Computed values

crystal  system  functional  remark  substitution energy (against bulk Pt and bulk Ta) [eV]
Pt substituting for Ta in amorphous Ta4N5  site average  PBEsol on r²SCAN geometries  not checked against measurements; a learned potential made the glass  2.47